{"compound": "gas-phase reaction TiBr4 → TiBr3 + Br", "method": "a collision-limit estimate on r2SCAN-D4//PBE0-D3(BJ)", "remark": "not checked against measurements", "upper limit of log10 k∞ (k∞ in s⁻¹) at 200 °C": -19.8, "upper limit of log10 k∞ (k∞ in s⁻¹) at 300 °C": -13.3, "upper limit of log10 k∞ (k∞ in s⁻¹) at 400 °C": -8.7}
{"compound": "SiO2(101) (α-cristobalite, 4.9 single silanols/nm²)", "system": "band of the symmetric C-H stretch of CH3 bonded to N (2 modes per cell) at the reacting site after the step O-H* + SiMe2(NMe2)2 → O-SiMe2(NMe2)* + HNMe2, 1.6 nm² cell", "method": "rev-vdW-DF2", "remark": "not checked against measurements; the product may have lower forms", "per-cell infrared absorption intensity for light polarized normal to the surface [km/mol]": 35}
{"compound": "fluorinated monoclinic HfO2(-111) surface at a F coverage of 18.3 nm⁻²", "system": "ligand transfer F* + TiCl4 → Cl* + TiFCl3, which hands Cl to a top Hf atom (originally bonded to 5 F and 3 O; already with 1 Cl in place of as many F), 1.31 nm² cell", "method": "rev-vdW-DF2//r2SCAN+rVV10", "remark": "r2SCAN+rVV10 missed its lab check on barriers; the ligand ends on another atom; the saddle may be that of another motion; the starting surface has a lower form; the surface is metastable, as it has a lower form", "effective barrier including desorption, defined as the largest rise from any state to a later state [eV]": 0.35}
{"compound": "monoclinic HfO2(010) film with W(110) top and bottom electrodes and 5.6 × 10¹⁴ cm⁻² of extra oxygen", "system": "Hf atom (bonded to 6 O at 1.98 to 2.38 Å; 3.5 Å from the defect's centre; 3.0 Å into the monoclinic HfO2(010) from the electrode's outer plane) at Cl on O's site (2.1 Å into the monoclinic HfO2(010) from the electrode's outer plane) in a stack", "method": "PBEsol ΔSCF on r2SCAN geometries", "remark": "atoms' shifts narrowly missed their lab check; one small model of the interface; includes a wider rearrangement of the stack; atoms move off their sites; without the defect, a final state screened by an electron from the metal, up to 1 eV under the poorly screened one; a final state screened by an electron from the metal, up to 1 eV under the poorly screened one; the frozen core made Hf's shifts 21% too large in test molecules", "change in the same atom's Hf 4f binding energy on introducing the defect [eV]": -0.11, "Hf 4f binding-energy shift excluding final-state screening, vs. the same atom with no defect [eV]": 0.20, "Hf 4f chemical shift due to final-state effects, relative to the same atom in the defect-free system [eV]": -0.31}
{"compound": "SiCl2I* → SiCl2* + I* on Ni/Si-terminated NiSi(111)", "method": "harmonic transition-state theory on r2SCAN+rVV10//rev-vdW-DF2", "remark": "the same calculation in rev-vdW-DF2 missed its lab check on barriers", "log10 of the forward rate constant in s⁻¹ at 200 °C": 11.9, "log10 of the forward rate constant in s⁻¹ at 300 °C": 12.0, "log10 of the forward rate constant in s⁻¹ at 400 °C": 12.1, "common logarithm of the rate constant of the back reaction in s⁻¹ per site, at 300 °C and unit coverages": 5.7}
{"compound": "fcc Ir(111) / D022 Al3Nb(112) junction", "system": "listed from the bottom up, matched at 13:3 surface cells, strained by up to 2.2%, each crystal's close-packed rows turned from the last one's by 21°", "method": "r²SCAN", "remark": "this method missed its lab check; an idealized interface", "adhesion work of Al3Nb atop Ir [J/m^2]": 4.29}
{"compound": "amorphous In-Ga-Zn oxide (In:Ga:Zn = 1:2:1)", "system": "In atom (neighbours O at 2.18, 2.19, 2.19, 2.22, 2.23 and 2.23 Å; nearest metal Ga at 3.12 Å; 3.92 Å from the defect) at an O vacancy holding one H (charge 0; as H on metal; the missing O was bonded to 1 In and 2 Ga; nearest metals In at 1.5 Å, Ga at 1.8 Å, Zn at 2.3 Å, Ga at 2.8 Å and Zn at 3.7 Å)", "method": "HSE06 on r2SCAN geometries", "remark": "a learned potential made the glass; this form is never the stable one in HSE06", "atomic s spin population ρ_s in the PAW sphere [electrons]": -0.001, "n_p↑ − n_p↓ within the atomic PAW sphere [electrons]": -0.001, "n_d↑ − n_d↓ in the atom's PAW sphere [electrons]": 0.000}
{"compound": "aluminum–antimony neutral-atom pair in isolation", "system": "lowest electronic state found, classical scattering by the repulsive part of the potential, by centre-of-mass energy", "method": "scalar-relativistic CCSD(T)", "remark": "not checked against measurements", "cross section for momentum transfer at an energy of 100 eV [Å²]": 3.87, "cross section for momentum transfer at an energy of 300 eV [Å²]": 2.33, "cross section for momentum transfer at an energy of 1000 eV [Å²]": 1.20}
{"compound": "aqueous [Ti(C6H4O2)2(H2O)2] complex", "system": "octahedral, singlet, ligand bound by 4 phenolic O; ligand, in any protonation state: catecholate", "method": "ωB97M-V/SMD//B3LYP-D4 with 12 explicit outer waters", "total intrinsic atomic orbital (IAO) charge on the outer waters [e]": 0.19}
{"compound": "excess Cu atom in non-crystalline Ru46W28N26", "system": "relaxed from the largest voids, mean over sites", "method": "PBEsol on r2SCAN geometries", "remark": "the same calculation in r2SCAN missed its lab check; a learned potential made the glass; the glass settled further at some sites; single hops understate the barrier to diffusion", "lowest single-hop migration barrier [eV]": 1.25, "saddle-point energy of the lowest-barrier hop relative to bulk Cu [eV]": 1.51}
{"compound": "Hf0.5Zr0.5O2:Ce (Pca2₁, Ce on 6.25% of cation sites)", "system": "(001) film at -2% biaxial strain, one quasi-random Hf15Zr15Ce2O64 cell, single domain, axis 1 the long one and 3 along the polarization as counted from fluorite", "method": "r2SCAN+rVV10", "remark": "not checked against measurements", "elastic constant C11 [GPa]": 447, "elastic constant C22 [GPa]": 402, "elastic constant C33 [GPa]": 416, "elastic constant C23 [GPa]": 153, "elastic constant C13 [GPa]": 144, "elastic constant C12 [GPa]": 200}
{"compound": "a-Si3N4 slab terminated by NH2 (4.3 nm⁻²) and NH (4.3 nm⁻²)", "system": "reaction N-H* + HfCp(NMe2)3 → N-Hf(C5H5)(NMe2)2* + HNMe2 (HfCp(NMe2)3 = (cyclopentadienyl)tris(dimethylamido)hafnium) at a full inhibitor layer of benzotriazole (bound by benzotriazole + NH2* → C6H4N3* + NH3; 3.4 per nm²), 1.16 nm² cell", "method": "r2SCAN+rVV10", "remark": "not checked against measurements; from a constrained structure, not a true saddle; its edge-sharing tetrahedra may be unusually reactive; one patch of a glass that a learned potential made; the slab has a lower form", "ΔE_TS (vs. separated reactants) [eV]": 4.76, "energy barrier with respect to the adsorbed state [eV]": 5.51, "E_TS(inhibited) − E_TS(uninhibited), each at its best site [eV]": 5.24}
{"compound": "product complex of the gas-phase ligand exchange Pt(MeCp)(CH3)3 + AlH(CH3)2 → PtH(MeCp)(CH3)2 + Al(CH3)3", "system": "singlet", "method": "PW6B95-D3(BJ)//ωB97X-D3(BJ)", "remark": "not checked against measurements", "H − H(separated reactants) at 298 K [kJ mol⁻¹]": -104.4}
{"compound": "V2CAs", "space_group": "P63/mmc", "system": "r2SCAN structure", "method": "HSE06 + Boltzmann transport with a constant relaxation time", "remark": "the same calculation in r2SCAN missed its lab check on Hall coefficients for a constant mean free path", "ordinary R_H at 295 K (H ∥ a, low-field limit, negative if electron-like) [×10⁻¹⁰ m³/C]": -1.84, "low-field ordinary Hall coefficient R_H at 295 K for B ∥ c [×10⁻¹⁰ m³/C]": -2.08, "295 K ordinary Hall coeff. (low field, avg. over directions, − for electrons, + for holes) [×10⁻¹⁰ m³/C]": -1.92}
{"compound": "ion-pair dissociation of gaseous Al(SH) into Al⁺ and SH⁻ by electron impact", "method": "r2SCAN-D4//ωB97X-D3(BJ)", "remark": "not checked against measurements", "0 K thermochemical limit for the reaction [eV]": 7.76}
{"compound": "CCHCHCO* on O-precovered Rh(111), 6.0 O nm⁻²", "system": "1.01 nm² cell", "method": "rev-vdW-DF2", "remark": "this method missed its lab check on clean surfaces; the layer rearranges into a higher form than its reference, and a lower one may exist", "formation energy taking CH4(g), H2O(g) and H2(g) as reference states [eV]": 5.13, "E_ads − E_ads(clean surface), positive if weaker [eV]": 0.94}
{"compound": "H abstraction from adsorbed BHOC(CH3)(CHC(CH3)(O)), giving BOC(CH3)(CHC(CH3)(O))* + H*, on Ru(10-15)", "method": "rev-vdW-DF2", "TS B···H distance (bond cleavage) [Å]": 1.83, "imaginary frequency of the transition state (magnitude, rigid slab) [1/cm]": 469, "q_Bader(ads) at the TS [e]": -0.96, "ZPE correction to the forward barrier [eV]": -0.10}
{"compound": "Au/Cl/Si(100)-(2×1) (single Au adatom, one Cl per dimer atom)", "method": "transition-state theory on r2SCAN+rVV10", "remark": "this method missed its lab check on barriers; it lies within the top layers, so is no ordinary adatom; only a scale, as the barrier is under 3 kT", "k_hop per path along the easiest direction (T = 100 °C) [s⁻¹]": 5.5e+10, "k_hop per path along the easiest direction (T = 250 °C) [s⁻¹]": 1.1e+11, "k_hop per path along the easiest direction (T = 400 °C) [s⁻¹]": 1.7e+11}
{"compound": "the second transition state in the aqueous cleavage of the Si-O bond of Si(OSiH3)2(SiH3)-OSiH3 (a cluster model of silicon's native oxide) by HF with H3O⁺", "system": "3 further explicit waters, etchant at 1 mol/L, its parts already together, associative path; at this point: Si-O breaks", "method": "B3LYP-D4/C-PCM", "Si(central)–O(leaving) bond length [Å]": 2.242, "abs(ν_imag) [1/cm]": 63}
{"compound": "Cl⁻ formation from gaseous AsCl2(NCO) by electron-induced ion-pair dissociation, leaving AsCl(NCO)⁺", "method": "ωB97M-V//ωB97X-D3(BJ)", "remark": "not checked against measurements", "0 K thermochemical limit for the reaction [eV]": 7.91}
{"compound": "Cl on Se's site beside a vacancy of Se across the layer in free-standing monolayer 2H-WSe2", "method": "r2SCAN+rVV10", "remark": "not checked against measurements", "neutral defect formation energy referenced to Cl2 gas and solid Se [eV]": 3.27}
{"compound": "cubic InP", "space_group": "F-43m", "system": "O_i migration, path: the lowest for long-range travel, charge 0", "method": "r²SCAN", "remark": "this method missed its lab check", "migration volume ΔV_m = ∂E_m/∂P [Å3]": -3.4, "strain derivative of the migration barrier for biaxial strain in the (001) plane (tensile positive), minimum over orientations [meV/%]": -9, "highest slope of migration energy vs. tensile biaxial strain in the (001) plane among hop orientations [meV/%]": 57, "(∂E_m/∂ε)_min over orientations, uniaxial stress along [110], tension positive [meV/%]": -4, "maximum strain derivative of the migration barrier over orientations, uniaxial stress along [110] (tensile strain positive) [meV/%]": 30}
{"compound": "the gas-phase reaction In(OMe)3 + H2O → In(OH)(OMe)2 + MeOH", "method": "transition-state theory on r2SCAN-D4//PBE0-D3(BJ)", "remark": "not checked against measurements; the saddle lies below the separated products; the reactants first form a complex; the barrier from the reactants' complex may be much higher; at the collision or kT/h limit", "log10 of the rate per molecule in s⁻¹ at a co-reactant partial pressure of 100 Pa and 400 °C": 6.9}
{"compound": "a-InGaZnO4 at a low density of 4.75 g/cm³", "system": "Ga atom (bonded to 4 O; 3.62 Å from the defect) at an O vacancy (charge +2; the missing O was bonded to 1 In, 1 Ga and 2 Zn; nearest metals Zn at 2.0 Å, Ga at 2.1 Å, Zn at 2.1 Å, In at 2.9 Å and Zn at 3.1 Å)", "method": "HSE06 on r2SCAN geometries", "remark": "such values missed their lab check; a learned potential made the glass", "gallium-71 quadrupolar coupling C_Q [MHz]": -33.7}